Computed values

[HSE06 on r2SCAN geometries] amorphous In-Ga-Zn oxide (In:Ga:Zn = 1:1:4), O atom (bonded to 4 Zn; 2.66 Å from the defect) at interstitial H (charge -1; as H on metal; nearest metals In at 1.8 Å, In at 2.1 Å, Zn at 2.2 Å, Zn at 2.4 Å and Zn at 3.2 Å) (remark: such values missed their lab check; a learned potential made the glass; usually not the lowest form at this charge): electric quadrupole coupling constant C_Q of the O-17 nucleus = 1.54 MHz
[r2SCAN with a full core hole] amorphous In-Ga-Zn oxide (In:Ga:Zn = 2:3:1), O atom (neighbours Ga at 1.95 Å (which has 5 O), In at 2.18 Å (6 O), In at 2.18 Å (6 O), In at 2.32 Å (5 O)), defect-free, quenched sample 4, 1 eV broadening, energy scale calibrated to ZnO's measured peak (remark: such values missed their lab check; a learned potential made the glass): X-ray absorption onset E_onset at the O K edge (0.25 Mb criterion) = 531.85 eV, centre of gravity of the oxygen K-edge X-ray absorption spectrum over 528–548 eV = 538.54 eV, energy position of peak 1 of 3 in the O K-edge X-ray absorption near-edge structure = 533.3 eV, photon energy of O K-edge absorption peak 2 of 3 = 539.1 eV, O K-edge XAS peak energy E_peak (3rd of 3) = 544.5 eV